Computed values

Formula & Space group & Theory & Remark & Energy relative to the P21/m order [meV/atom] \\
\hline
monoclinic Pt$_{2}$SSe$_{3}$ & Pm & DFT-LDA & doubtful: it includes the strain energy of another functional's geometry & 0.900 \\